Simulation summary

formula & system & theory & remark & result \\
\hline
gas-phase reaction e + YOBr → YO + Br⁺ + 2e & - & PBE0-D3(BJ)//ωB97X-D3(BJ) & not checked against measurements & thermochemical reaction threshold ΔE(0 K) 15.83 eV \\
gas-phase dissociative electron attachment e⁻ + As(tBu) → As + tBu⁻ & - & r²SCAN-D4//ωB97X-D3(BJ) & not checked against measurements & thermochemical reaction threshold ΔE(0 K) 2.18 eV \\
bare Cu(111) surface & reaction SiH2Cl2 → SiH2Cl* + Cl* (dissociative adsorption), periodic surface cell, 0.88 nm² & r²SCAN+rVV10 & this method missed its lab check on barriers & energy barrier measured from the adsorbed state 0.45 eV; apparent activation energy (TS relative to the separated reactants) -0.34 eV; reverse reaction barrier 0.90 eV; energetic span of the reaction path (largest rise from any state to a later one) 0.45 eV \\
the gas-phase reaction Y(dmamp)3 → Y(dmamp)2 + dmamp & dmamp: 1-dimethylamino-2-methyl-2-propoxo & a collision-limit estimate on ωB97M-V//PBE0-D3(BJ) & not checked against measurements; the functionals disagree widely & log10 of an upper bound on the high-pressure rate constant in s⁻¹ at 200 °C -39.2; log10 of an upper bound on the high-pressure rate constant in s⁻¹ at 300 °C -28.5; log10 of an upper bound on the high-pressure rate constant in s⁻¹ at 400 °C -21.0 \\